DFT results

PBE run on ordered Cd₀.₅Zn₀.₅Te (space group P3m1), indium-for-cadmium substitution (site 1 of 3), 1-in-9 replacement finished: unit-cell edge length a = 4.541 angstrom, lattice parameter c = 22.29 angstrom, average bond length at the dopant site (4 nearest neighbors) = 2.909 angstrom, relative change in mean atomic volume = 1.120 %
r2SCAN run on ordered Mg₀.₈Zn₀.₂O (space group C2/m) finished: unit-cell edge length a = 9.875 angstrom, unit-cell parameter b = 2.981 angstrom, lattice parameter c = 7.293 angstrom
r2SCAN+D4 run on LiOH (space group P4/nmm), freestanding sheet, 3-layer-thick film finished: electron affinity = 0.6 eV
rev-vdW-DF2 run on Ge2SbAsTe5 (space group P3m1) finished: formation energy = -0.1 eV per atom
PBEsol run on Ba₂CaF₆ (space group P-3m1), (11-20) slab, 6.3 Å slab finished: specific surface energy = 0.4 J m⁻²
SevenNet-0 (machine-learned potential) run on wurtzite GaSb (space group P6₃mc), (11-20) slab, 12.8 Å slab finished: specific surface energy = 0.3 J m⁻²
PBE run on MoN (space group P6₃/mmc), (10-10) slab, 4.9 Å slab finished: specific surface energy = 1.8 J m⁻²
HSEsol run on ordered Sn₀.₅Ge₀.₂₅Si₀.₂₅ (space group R3m), (11-20) slab, 8.6 Å slab, dangling bonds saturated with H finished: E_vac − E_VBM = 4.9 eV
r2SCAN run on WS₂, molybdenum-for-tungsten substitution in a sheet, 1-in-12 replacement (remark: doubtful: it includes the strain energy of another functional's geometry) finished: substitutional energy = -0.2 eV
PBEsol run on Ba₂SrPt₃Sb₃ (space group R32), (10-10) slab, 4.5 Å slab (remark: doubtful) finished: density of electronic states g(E) within roughly 0.2 eV on either side of the Fermi level = 0.226 states/eV per atom
PBE run on ordered Si₀.₅Ge₀.₅ (space group P3m1), (11-20) slab, 4.0 Å slab, dangling bonds saturated with H finished: E_vac − E_VBM = 5.0 eV
PBE+D3 run on monoclinic Ga₂O₃ (remark: doubtful: it includes the strain energy of another functional's geometry) finished: formation energy = -1.9 eV per atom; vs experiment: formation enthalpy = -1089.1 kJ/mol (β, monoclinic)
WC run on KZnLaH₆ (space group P3m1), neutral potassium vacancy, 54-atom supercell, elemental reference states (remark: doubtful: it includes the strain energy of another functional's geometry) finished: formation enthalpy = 2.2 eV
PET-MAD-S 1.6 (machine-learned potential) run on SnSi2N4 (space group Pm) finished: polycrystalline transverse sound velocity = 4.198 km s⁻¹, Θ_D (elastic) = 606.9 K
PBEsol run on Mg3ZnSe4 (space group R-3m), (11-20) surface, 9.6 Å film finished: average distance from each atom to its closest neighbor = 2.534 angstrom, slab thickness between the outermost nuclei = 8.404 angstrom, shortest interatomic contact = 2.392 angstrom
PBE run on YSc₃InN₅ (space group I4mm), (110) slab, 9.2 Å slab finished: E_vac − E_VBM = 3.5 eV
PBEsol run on WIrO₄ (space group Cmmm), (010) slab, 10.0 Å slab finished: average distance from each atom to its closest neighbor = 1.959 angstrom, slab thickness between the outermost nuclei = 9.125 angstrom, shortest interatomic contact = 1.918 angstrom
WC run on 2H-AlP, (11-20) slab, 9.7 Å slab finished: E_vac − E_VBM = 5.9 eV
LDA run on Hf₂ZrS₆ (space group C2/m) finished: harmonic average of the effective mass of holes over crystal directions = 0.550 m_e
LDA run on Th2S3-type Ti₂O₃ (space group Pnma), (100) slab, 7.8 Å slab (remark: doubtful: it includes the strain energy of another functional's geometry) finished: specific surface energy = 1.6 J m⁻²
PBE+D3(BJ) run on CsLiH₄SO₅ (space group Cm), neutral hydrogen vacancy (site 2 of 3), 24-atom host supercell finished: net magnetic moment of the simulation cell (spin only) = 1 μB, maximum local spin moment = 0.161 μB
SevenNet-l3i5 (machine-learned potential) run on YInSc₄N₆ (space group Cmmm), neutral indium on the scandium site (site 2 of 2), 24-atom supercell, elemental reference states finished: formation enthalpy = 4.5 eV
PBEsol run on MoSTe, P substituting for S in a sheet, 8.33% P finished: net magnetic moment of the simulation cell (spin only) = 1 μB, maximum local spin moment = 0.129 μB
MACE-MPA-0+D3(BJ) (machine-learned potential) run on TiSiO₄ (space group P2) finished: volume per atom = 15 Å³ per atom